DFT results

With PBEsol, we obtain for TiTaAgAl (No. 47) (remark: doubtful: it relaxed to a cell whose proportions differ from the given one's by over 8%) a ν_VRH of 0.369, an aggregate compressional wave velocity V_P of 4.677 km s⁻¹, an isotropic aggregate V_S of 2.128 km s⁻¹ and a Debye characteristic temperature from elastic data of 282.1 K.
Calculations on Al2PSb (R3m) (at 1 GPa) with GLLB-SC yield a computed band gap of 1.14 eV.
With HSE06, we obtain for magnesium indium sulfide (No. 111) an E_form of -0.94 eV atom⁻¹.
Calculations on W2CuPd3 (Pmm2) (on the lattice of W2PtPd3) with PBEsol yield a near-Fermi-level density of states (DOS, window half-width ≈ 0.2 eV) of 0.577 states/eV per atom.